Simulation summary

Formula & System & Theory & Remark & Result \\
\hline
aqueous oxidation of the Si-C bond of SiF3-CH3 (a cluster model of a low-k organosilicate) by peracetic acid & 3 further explicit waters, etchant at 1 mol/L, multistep oxidation & LC-ωPBE-D3(BJ)/SMD//B3LYP-D4 & this method missed its lab check; the change with temperature is unreliable & log10 of the reaction rate per bond in 1/s from the Eyring equation at 80 °C with 1 M etchant -12.2 \\
the aqueous cleavage of the Si-Si bond of Si(SiH3)F2-SiH3 (a cluster model of silicon) by OH⁻ with N(CH3)4⁺ & 3 further explicit waters, etchant at 1 mol/L, its parts already together, associative path & ωB97M-V/C-PCM//B3LYP-D4 & this method missed its lab check; the change with temperature is unreliable & per-bond log10 TST rate (rate in s⁻¹) for 1 M preassociated etchant at T = 80 °C 6.5 \\